Computed values

With r2SCAN, we obtain for the neutral point defect v_{Pt} (5-fold site) in tetragonal La2Pt3AuAl4 [P-4m2, tetragonal] (40 atoms per supercell) a mean density of states in a window of roughly ±0.4 eV centred on E_F of 0.624 states/eV per atom.

With LDA, we obtain for vanadium on the Ti site (11-fold site) in orthorhombic Ti2Si3 [Fmmm, orthorhombic] (1-in-12 replacement) a mean density of states in a window of roughly ±0.4 eV centred on E_F of 0.408 states/eV per atom.

With r2SCAN, we obtain for the neutral point defect v_{O} in trigonal Zr6NO [P-31c, trigonal] (32 atoms per supercell) a mean density of states in a window of roughly ±0.4 eV centred on E_F of 0.675 states/eV per atom.

Calculations on D88 pentatitanium trisilicide with PBEsol yield a mean density of states in a window of roughly ±0.4 eV centred on E_F of 0.699 states/eV per atom.